First-principles data

crystal; symmetry; system; experiment; functional; remark; result
Ba2V2Ni2AsP3; C2; -; -; PET-OMat-S (machine-learned potential); -; "isotropic shear modulus μ (Hill approximation) 32.54 GPa; Hill-averaged Young's modulus 84.37 GPa; largest normal-mode wavenumber at the simulation cell's Brillouin-zone center 376.8 cm⁻¹; ΔH_mix relative to BaVNiP2 (I-4m2) and BaVNiAs2 (I-4m2) 1.969 meV/atom; Poisson's ratio (Voigt–Reuss–Hill average) 0.296; longitudinal sound speed in the polycrystalline material 4.528 km/s"
Sc4Ge2O(100); I4/mmm, tetragonal; slab thickness = 4.1 Å; -; LDA; doubtful: it includes the strain energy of another functional's geometry; E_surf 1.45 J/m²
BaTiPt; P4/nmm; (100) surface, 11.3 Å film; -; PBEsol; -; E_surf 1.06 J/m²
HgZn3S4(11-20); P3m1, trigonal; slab thickness = 5.8 Å; -; PBEsol; -; E_vac − E_CBM 3.97 eV
Zr; Fm-3m; (110) surface, 14.2 Å film; Zr (α (hcp), P63/mmc): mean surface energy = 1.9 J/m²; HISS; doubtful: it includes the strain energy of another functional's geometry; E_surf 1.76 J/m²
BaRh2In; P63/mmc; -; -; PET-OMat-S (machine-learned potential); without LO-TO splitting; highest-frequency Γ mode without LO–TO splitting 199 cm⁻¹
Cr3MnGa2; P4mm, tetragonal; Sn-for-Ga substitution (Sn_Ga) (next to 6 Cr, 4 Ga and 4 Mn), 1 out of 8; -; LDA; -; density of states within about 0.4 eV of the Fermi energy 0.842 states/eV per atom
La3Cu4P4O2; I4/mmm; (101) surface, 11.8 Å film; -; r2SCAN; -; "average nearest-neighbor distance ⟨dNN⟩ 2.342 Å; slab thickness d between the centres of the outermost atoms 11.50 Å; min. internuclear distance 2.205 Å"
NaAgMnTe2; P3m1, trigonal; -; -; r2SCAN0; not the ground state; "calculated max. energy gap near EF 2.366 eV; calculated HOMO-LUMO gap 2.366 eV; largest local spin magnetic moment μ_spin 4.701 Bohr magnetons"
Ti2Ag; P2/m, monoclinic; -; -; r2SCAN; doubtful; magnetization M 0.77 Bohr magnetons per atom
BaPdNiZn; R3m, rhombohedral; -; -; r2SCAN; -; heat of formation -0.35 eV atom⁻¹
AlNbO4(010); C2/c, monoclinic; slab thickness = 5.0 Å; -; HSE06; -; calculated electronic band gap 4.90 eV
Ba2SrMg; P4/mmm, tetragonal; In-for-Mg substitution (In_Mg), 1 out of 8; -; HSE03; -; density of states within about 0.4 eV of the Fermi energy 1.085 states/eV per atom
Pt2Pd8MgInGe2; I4/mmm; -; -; r2SCAN; -; "mass density 11.31 g/cm3; average nearest-neighbor distance ⟨dNN⟩ 2.588 Å; length of lattice vector a 5.657 Å; c-axis length 14.00 Å; average bond length from In to its 12 closest atoms 2.838 Å; average bond length from Mg to its 12 closest atoms 2.832 Å"
B2 PdAl; Pm-3m; V substituting for Al, 1 in 16; -; HSE06; doubtful; energy of substitution 1.06 eV
LiAlP2S6; C2/c; sheet, 2 layers; -; LDA; -; E_vac − E_CBM 3.94 eV